Computed values

formula; symmetry; system; functional; remark; E_form [eV]
PtSeTe; P3m1; neutral Se-on-Pt antisite, 27-atom cell, from the pure elements; GGA-PBEsol; doubtful: it relaxed to a cell whose proportions differ from the given one's by over 8%; 1.40
ordered AlTa0.5Nb0.5N2O; No. 1; neutral vacancy on the N sublattice (site 4 of 4), 30-atom cell, from the pure elements; GGA-PBE; -; 4.00
AgAu; No. 166; neutral Ag antisite on the Au site, 32-atom cell, Ag-rich; MACE-MPA-0 (machine-learned potential); -; -0.09
beta-tin Si; I41/amd; neutral H interstitial, 32-atom cell, from the pure elements; MACE-MPA-0 (machine-learned potential); doubtful; 0.66
PtTiSe4; No. 164; neutral vacancy on the Se sublattice (next to 3 Ti), 24-atom cell, from the pure elements; r2SCAN+rVV10; doubtful: it includes the strain energy of another functional's geometry; 2.92
SnGe3; Pmn21; neutral Sn interstitial, 32-atom cell, Sn-rich; GGA-PBEsol; doubtful: it includes the strain energy of another functional's geometry; 2.38
TaHfC2; No. 166; neutral vacancy on the Ta sublattice, 28-atom cell, from the pure elements; DFT-LDA; -; 6.82
NbTiC2; No. 166; neutral Ti antisite on the Nb site, 28-atom cell, from the pure elements; GGA-PBEsol; doubtful: it includes the strain energy of another functional's geometry; -0.48